(101) surface of α-cristobalite SiO2 with a single-silanol density of 4.9 nm⁻², C atom (in C6H18HfN3; bonded to 3 H and N; one of 2 alike) of the adsorbed product of the step O-Hf(NEtMe)3* + NH3 → O-Hf(NH2)(NEtMe)2* + HNEtMe (earlier: Hf(NEtMe)4 binds at O-H and loses NEtMe as HNEtMe), θ = 0.61 nm⁻²
functional: PBEsol ΔSCF on r²SCAN+rVV10 geometries
remark: not checked against measurements; the product may have lower forms
core-level C 1s binding-energy shift (relative to C bonded to 3 H and N in gaseous Hf(NEtMe)4): 0.02 eV